Calculated properties

We ran HSE06 on r²SCAN geometries on an O atom (bonded to 3 In and 1 Ga at 1.94 to 2.22 Å) in amorphous mixed oxide of indium, gallium and zinc in the atomic proportions 3:2:1 (quenched structure 5, no defects) (remark: such values missed their lab check; a learned potential made the glass) and found that its ¹⁷O quadrupolar coupling constant C_Q is 2.85 MHz. When an O atom (bonded to 1 In and 2 Ga at 1.85 to 2.11 Å) in amorphous In-Ga-O with In:Ga = 1:5 (quenched structure 5, no defects) is calculated with r2SCAN (remark: such values missed their lab check; a learned potential made the glass), the ¹⁷O quadrupolar coupling constant C_Q is 4.87 MHz and the asymmetry parameter η of the electric field gradient tensor is 0.43. We ran r2SCAN on an O atom (bonded to 1 In and 2 Ga; 2.96 Å from the defect) at an O vacancy holding one H (charge -1; as H on metal; the missing O was bonded to 3 Ga; nearest metals Ga at 1.6 Å, Ga at 2.1 Å, Ga at 2.9 Å, In at 3.1 Å and In at 3.4 Å) in amorphous In-Ga oxide (In:Ga = 1:2) (remark: such values missed their lab check; a learned potential made the glass; metals trap two of the electrons, and in HSE06 such forms are almost never as stable as charge +1; includes a lasting rearrangement of the glass; the sign means little, as η is near 1) and found that its ¹⁷O quadrupolar coupling constant C_Q is -3.42 MHz and its asymmetry parameter η of the electric field gradient tensor is 0.99. When an O atom (bonded to 1 In and 2 Ga; 3.29 Å from the defect) at an O vacancy (charge 0; the missing O was bonded to 1 Ga and 2 Zn; nearest metals Zn at 1.5 Å, Ga at 1.7 Å, Zn at 1.9 Å, Ga at 3.2 Å and In at 3.6 Å) in amorphous mixed oxide of indium, gallium and zinc in the atomic proportions 1:4:1 is calculated with HSE06 on r²SCAN geometries (remark: such values missed their lab check; a learned potential made the glass; includes a lasting rearrangement of the glass), the ¹⁷O quadrupolar coupling constant C_Q is 6.26 MHz. We ran LAK on r²SCAN geometries on an O atom (bonded to 1 Ga and 3 Zn; 2.82 Å from the defect) (the higher in coupling of 2 such) at an O vacancy (charge 0; the missing O was bonded to 4 Zn; nearest metals Zn at 1.5 Å, Zn at 1.6 Å, Zn at 1.9 Å, Zn at 2.2 Å and Zn at 3.1 Å) in amorphous Ga-Zn-O with Ga:Zn = 1:2 (remark: such values missed their lab check; a learned potential made the glass) and found that its ¹⁷O quadrupolar coupling constant C_Q is 2.22 MHz. We ran r2SCAN on an O atom (bonded to 2 Ga and 2 Zn; 3.83 Å from the defect) at interstitial H (charge -1; as a hydroxyl; nearest metals Zn at 2.2 Å, Ga at 2.5 Å, Zn at 2.5 Å, Zn at 2.7 Å and Ga at 3.0 Å) in amorphous Ga-Zn oxide (Ga:Zn = 1:1) (remark: such values missed their lab check; a learned potential made the glass; metals trap two of the electrons; the sign means little, as η is near 1) and found that its ¹⁷O quadrupolar coupling constant C_Q is -3.33 MHz and its asymmetry parameter η of the electric field gradient tensor is 0.96. We ran r2SCAN on an O atom (bonded to 2 In and 1 Zn at 1.98 to 2.15 Å) in amorphous In-Zn-O with In:Zn = 2:1 (quenched structure 4, no defects) (remark: such values missed their lab check; a learned potential made the glass) and found that its ¹⁷O quadrupolar coupling constant C_Q is 3.91 MHz and its asymmetry parameter η of the electric field gradient tensor is 0.44. We ran r2SCAN on an O atom (bonded to 2 Ga and 1 Zn at 1.84 to 2.01 Å) in amorphous Ga-Zn-O with Ga:Zn = 5:1 (quenched structure 5, no defects) (remark: such values missed their lab check; a learned potential made the glass) and found that its ¹⁷O quadrupolar coupling constant C_Q is 5.57 MHz and its asymmetry parameter η of the electric field gradient tensor is 0.38. When an O atom (bonded to 1 In, 1 Ga and 1 Zn; to 2 In, 1 Ga and 1 Zn without the defect; 3.15 Å from the defect) at an O vacancy holding one H (charge -1; as H on metal; the missing O was bonded to 1 In, 1 Ga and 1 Zn; nearest metals Zn at 1.7 Å, In at 1.9 Å, Ga at 2.3 Å, Ga at 2.6 Å and Ga at 3.1 Å) in amorphous form of InGaZnO4 is calculated with HSE06 on r²SCAN geometries (remark: such values missed their lab check; a learned potential made the glass; it may ionize in a larger cell; metals trap two of the electrons, and in HSE06 such forms are almost never as stable as charge +1), the ¹⁷O quadrupolar coupling constant C_Q is -2.87 MHz. We ran r2SCAN on an O atom (bonded to 2 Ga and 1 Zn; 2.38 Å from the defect) at interstitial H (charge -1; as a hydroxyl; nearest metals Ga at 2.4 Å, Ga at 2.6 Å, Ga at 2.8 Å, Ga at 2.9 Å and Ga at 3.1 Å) in amorphous Ga-Zn-O with Ga:Zn = 2:1 (remark: such values missed their lab check; a learned potential made the glass; metals trap two of the electrons) and found that its ¹⁷O quadrupolar coupling constant C_Q is 4.81 MHz and its asymmetry parameter η of the electric field gradient tensor is 0.89. When an O atom (bonded to 2 In and 1 Ga; to 2 In, 1 Ga and 1 Zn without the defect; 3.72 Å from the defect) at interstitial H (charge -1; as a hydroxyl; nearest metals In at 2.6 Å, Ga at 2.8 Å, In at 2.9 Å, Ga at 3.0 Å and In at 3.1 Å) in amorphous mixed oxide of indium, gallium and zinc in the atomic proportions 2:3:1 is calculated with r2SCAN (remark: such values missed their lab check; a learned potential made the glass; metals trap two of the electrons, and in HSE06 such forms are almost never as stable as charge +1; includes a lasting rearrangement of the glass), the ¹⁷O quadrupolar coupling constant C_Q is 5.51 MHz and the asymmetry parameter η of the electric field gradient tensor is 0.30.